HfH2SeS [C2/m, No. 12] by vdW-DF-cx → harmonic mean of the directional hole effective masses 0.274 m₀, highest Gamma-point phonon wavenumber of the calculated cell 4161 1/cm
zinc orthosilicate [I-42m, No. 121] by LDA → harmonic mean of the directional hole effective masses 1.778 m₀